First-principles data

1. tungsten chromium aluminum carbide (W$_{2}$Cr$_{4}$Al$_{3}$C$_{3}$) (C2/c, no. 15): r²SCAN avg. Bader vol. (W) 17.0 Å^3, avg. Bader vol. (Cr) 11.0 Å^3, avg. Bader vol. (Al) 12.3 Å^3, avg. Bader vol. (C) 9.4 Å^3
2. Nb3Mo2 (I4/mmm): r²SCAN avg. Bader vol. (Nb) 15.9 Å^3, avg. Bader vol. (Mo) 18.4 Å^3
3. Li2Sc2Au2InAl (P-4m2): r²SCAN avg. Bader vol. (Li) 3.5 Å^3, avg. Bader vol. (Sc) 11.9 Å^3, avg. Bader vol. (Au) 33.8 Å^3, avg. Bader vol. (In) 25.4 Å^3, avg. Bader vol. (Al) 13.7 Å^3
4. Nb2VIr (P42/mmc): r²SCAN avg. Bader vol. (Nb) 14.3 Å^3, avg. Bader vol. (V) 11.7 Å^3, avg. Bader vol. (Ir) 23.6 Å^3
5. intermetallic Ta$_{2}$CuAu (Pmm2, no. 25): r²SCAN avg. Bader vol. (Ta) 16.0 Å^3, avg. Bader vol. (Cu) 13.2 Å^3, avg. Bader vol. (Au) 20.0 Å^3
6. yttrium copper selenide (YCuSe$_{2}$) (P2$_{1}$/c, no. 14): r²SCAN avg. Bader vol. (Y) 15.2 Å^3, avg. Bader vol. (Cu) 13.7 Å^3, avg. Bader vol. (Se) 27.9 Å^3
7. rubidium sodium aluminum arsenide (Rb$_{2}$NaAlAs$_{2}$) (Ibam, no. 72): r2SCAN+rVV10 avg. Bader vol. (Rb) 30.5 Å^3, avg. Bader vol. (Na) 9.8 Å^3, avg. Bader vol. (Al) 8.2 Å^3, avg. Bader vol. (As) 45.7 Å^3
8. Cs$_{2}$Hg$_{2}$GeBr$_{4}$ (I4/mmm, no. 139): r2SCAN+rVV10 avg. Bader vol. (Cs) 35.7 Å^3, avg. Bader vol. (Hg) 31.9 Å^3, avg. Bader vol. (Ge) 17.6 Å^3, avg. Bader vol. (Br) 35.9 Å^3
9. intermetallic ScHf$_{2}$ (C2/c, no. 15): r²SCAN avg. Bader vol. (Sc) 13.3 Å^3, avg. Bader vol. (Hf) 27.6 Å^3
10. magnesium aluminum phosphide (Mg$_{16}$Al$_{12}$P) (R3m, no. 160): r²SCAN avg. Bader vol. (Mg) 8.2 Å^3, avg. Bader vol. (Al) 33.8 Å^3, avg. Bader vol. (P) 29.1 Å^3
11. cerium ruthenium hydride (CeRuH$_{4}$) (Cmcm, no. 63): r²SCAN avg. Bader vol. (Ce) 19.1 Å^3, avg. Bader vol. (Ru) 17.5 Å^3, avg. Bader vol. (H) 5.8 Å^3
12. strontium magnesium nickel hydride (SrMgNiH$_{4}$) (P2$_{1}$3, no. 198): r²SCAN avg. Bader vol. (Sr) 19.0 Å^3, avg. Bader vol. (Mg) 6.2 Å^3, avg. Bader vol. (Ni) 17.5 Å^3, avg. Bader vol. (H) 9.6 Å^3
13. triiodoborane (BI$_{3}$) (P6$_{3}$/m, no. 176): r2SCAN+rVV10 avg. Bader vol. (B) 10.8 Å^3, avg. Bader vol. (I) 47.0 Å^3
14. intermetallic Ca$_{3}$IrCu$_{2}$ (Pnma, no. 62): r²SCAN avg. Bader vol. (Ca) 16.0 Å^3, avg. Bader vol. (Ir) 32.3 Å^3, avg. Bader vol. (Cu) 31.5 Å^3
15. La2Ir4Ge3Sb (P-4m2): r²SCAN avg. Bader vol. (La) 20.5 Å^3, avg. Bader vol. (Ir) 22.5 Å^3, avg. Bader vol. (Ge) 15.1 Å^3, avg. Bader vol. (Sb) 18.4 Å^3
16. Ba2BiPtO6 (Fm-3m): r²SCAN avg. Bader vol. (Ba) 22.8 Å^3, avg. Bader vol. (Bi) 14.1 Å^3, avg. Bader vol. (Pt) 12.1 Å^3, avg. Bader vol. (O) 13.0 Å^3
17. Y2PtGe (P21/m): r²SCAN avg. Bader vol. (Y) 15.8 Å^3, avg. Bader vol. (Pt) 30.8 Å^3, avg. Bader vol. (Ge) 28.9 Å^3
18. francium magnesium fluoride (Fr$_{2}$MgF$_{4}$) (I4/mmm, no. 139): r²SCAN avg. Bader vol. (Fr) 36.2 Å^3, avg. Bader vol. (Mg) 4.8 Å^3, avg. Bader vol. (F) 14.9 Å^3
19. chromium gallium nitride (Cr$_{3}$GaN) (P-4m2, no. 115): r²SCAN avg. Bader vol. (Cr) 11.4 Å^3, avg. Bader vol. (Ga) 18.6 Å^3, avg. Bader vol. (N) 9.8 Å^3
20. yttrium tin sulfide (Y$_{6}$SnS$_{4}$) (Cmcm, no. 63): r²SCAN avg. Bader vol. (Y) 17.5 Å^3, avg. Bader vol. (Sn) 43.8 Å^3, avg. Bader vol. (S) 27.3 Å^3
21. CoPdIn2 (P4/mmm): r²SCAN avg. Bader vol. (Co) 14.2 Å^3, avg. Bader vol. (Pd) 18.4 Å^3, avg. Bader vol. (In) 16.6 Å^3
22. TiPtCuIn (F-43m): r²SCAN avg. Bader vol. (Ti) 10.3 Å^3, avg. Bader vol. (Pt) 22.9 Å^3, avg. Bader vol. (Cu) 14.1 Å^3, avg. Bader vol. (In) 16.0 Å^3
23. strontium calcium uranium oxide (SrCaU$_{2}$O$_{8}$) (R-3m, no. 166): r²SCAN avg. Bader vol. (Sr) 15.7 Å^3, avg. Bader vol. (Ca) 11.4 Å^3, avg. Bader vol. (U) 13.7 Å^3, avg. Bader vol. (O) 13.0 Å^3
24. intermetallic Ca$_{2}$RhIn$_{3}$ (P6$_{3}$/mmc, no. 194): r²SCAN avg. Bader vol. (Ca) 15.2 Å^3, avg. Bader vol. (Rh) 27.2 Å^3, avg. Bader vol. (In) 27.4 Å^3